First-principles data

## bare Ru(0001), tetrakis(tert-butoxo)hafnium adsorbed on a full inhibitor layer of pyridine (bound by pyridine → pyridine*; 2.5 per nm²), 1.57 nm² cell
r2SCAN+rVV10 results
minimum distance between hydrogen atoms of the molecule and hydrogen atoms of the inhibitors: 2.03 Å
Δz of the precursor's Hf from the undisturbed layer's top heavy atom, positive above it: 3.7 Å
Q_Bader(adsorbate): 0.00 e

## clean TiN(100), (benzene)(1,3-cyclohexadiene)ruthenium adsorbed on a full inhibitor layer of butanethiol (bound by BuSH → C4H9S* + ½ H2; 5.6 per nm²), slab cell with a surface area of 1.78 nm²
r2SCAN+rVV10 results
remark: its electronic state is in doubt; the reference layer relaxed to a lower form
minimum distance between hydrogen atoms of the molecule and hydrogen atoms of the inhibitors: 2.24 Å
Δz of the precursor's Ru from the undisturbed layer's top heavy atom, positive above it: 3.7 Å
Q_Bader(adsorbate): 0.01 e